First-principles data

Q: What does DFT-HSE06 give for substitutional calcium on the cadmium site in Cu2CdSnTe4 (I-42m, #121) (1 out of 4)?
A: The calculated widest gap near the Fermi level is 0.815 eV and the calculated gap between filled and empty levels is 0.815 eV.

Q: What does HSE06+D3(BJ) give for Hf2ZrSn2Se10 (P-1)?
A: The calculated widest gap near the Fermi level is 0.549 eV and the calculated gap between filled and empty levels is 0.549 eV.

Q: What does DSH give for a neutral vacant magnesium site (site 3 of 3) in Mg5VO6 (C2/m, #12) (36-atom supercell) (remark: doubtful)?
A: The calculated widest gap near the Fermi level is 3.208 eV.

Q: What does DFT-HSE06 give for a neutral Ga-on-As antisite (site 4 of 4) in GaAl3As4 (P3m1) (32-atom cell) (remark: doubtful)?
A: The calculated widest gap near the Fermi level is 0.604 eV, the net spin moment of the cell is 0.500 μB and the largest spin moment on one atom is 0.110 μB.
Experimentally, undoped Ga0.25Al0.75As (alloy, F-43m) has a band gap of 2.0 eV (300 K, indirect, Schottky barrier photoresponse).

Q: What does DSH give for substitutional lithium on the silver site in AgNCO (P2_1/m, #11) (1 out of 8)?
A: The calculated widest gap near the Fermi level is 5.948 eV and the calculated gap between filled and empty levels is 5.948 eV.

Q: What does DD-RSH-CAM give for CuZn2P2O8 (P-1, #2) (remark: doubtful)?
A: The calculated widest gap near the Fermi level is 7.377 eV.

Task: estimate the DD-r²SCANH result for Cl substituting for I in AuI (Cmme) (1 in 16).
Answer: calculated widest gap near the Fermi level 2.359 eV and calculated gap between filled and empty levels 2.359 eV

Q: What does optB86b-vdW give for substitutional bismuth on the tin site in SnWO5 (C2, #5) (1 out of 4)?
A: The calculated widest gap near the Fermi level is 0.985 eV and the calculated gap between filled and empty levels is 0.000 eV.